compound	system	functional	remark	result
a-InGaZnO4 obtained at a quenching rate of 270 K ps⁻¹	O atom (bonded to 2 In and 2 Ga; 2.66 Å from the defect) at an O vacancy holding one H (charge +1; as H on metal; the missing O was bonded to 2 In and 2 Ga; nearest metals Ga at 1.8 Å, In at 2.1 Å, Ga at 2.3 Å, In at 2.5 Å and In at 3.6 Å)	DFT-r2SCAN	such values missed their lab check; a learned potential made the glass	NQCC C_Q for ¹⁷O 4.19 MHz; EFG asymmetry parameter η 0.55
an isolated pair of neutral Co and Re atoms	lowest electronic state found, relative to the separate atoms	scalar-relativistic LDA	not checked against measurements	potential energy of interaction with the atoms 0.7 Å apart 703.5 eV; potential energy of interaction with the atoms 0.8 Å apart 389.4 eV; potential energy of interaction with the atoms 0.9 Å apart 222.1 eV
an O vacancy holding one H in amorphous In-Zn oxide (In:Zn = 1:1)	mean over 4 sites with 1 In + 3 Zn around the site	DFT-HSE06	a learned potential made the glass; not checked against measurements; the RPA puts such levels lower in energy; leaves out sites that trap nothing; some of its traps are shallow in r2SCAN, and may ionise in a larger cell	+1/-1 defect level depth below the conduction band edge (positive = below E_C), after any hop to a lower-energy site in each charge state -1.19 eV
clean Ru(0001)	surface Ru atom (bonded to 9 Ru, and to 2 C of the adsorbate; 0.1 Å above the adsorbate-free surface's top heavy atom) beside intact adsorbed RuCpEt(CO)2, adsorbate coverage of 0.99 per nm²	r2SCAN+rVV10	at best metastable, as a reacted form is lower	length of the shortest ruthenium–ruthenium bond 2.67 Å; maximum bond distance r_max(Ru–Ru) 2.76 Å; shortest Ru(surface)–C(adsorbate) bond length 2.23 Å; longest surface–adsorbate Ru–C bond 2.53 Å
Ti(CH3CH(CH3)O)4 adsorbed on Al-terminated γ-TiAl(110)	-	rev-vdW-DF2	-	ΔE_ZPE,ads 0.05 eV; Bader net charge Q_ads -1.97 e; work function change upon adsorption at one adsorbate per 1.83 nm² -0.97 eV; harmonic ν_max of the adsorbate 3030 cm-1
diffusion of the interstitial O along the (211) twin boundary in θ-CuAl2	-	RPBE	not checked against measurements	point-defect segregation energy from bulk CuAl2 (negative if exothermic) -0.39 eV
BPSG dielectric containing three boron and two phosphorus atoms per 14 silicon atoms (represented by Si28B6P4O75)	reaction Si-O + H2 → Si-H + H-O of one molecule with one Si-O bond, mean from a sample of 3 typical bonds	PBE0-D3(BJ) on r2SCAN+rVV10 geometries	the same calculation in r2SCAN+rVV10 missed its lab check on reaction energies; the glass is a bond-switching model	ΔE_r with respect to the isolated gas molecule and the empty glass host (exothermic if < 0) 1.26 eV
TiBr4 adsorbed on C54-TiSi2(111) with Si termination	-	RPBE//rev-vdW-DF2	the same calculation in rev-vdW-DF2 missed its lab check; some starts fell apart, so it may be short-lived	surface binding energy of the adsorbate, E_b (negative if bound) 0.54 eV; ΔE_f (vs. Ti(s), HBr(g), H2(g)) -4.22 eV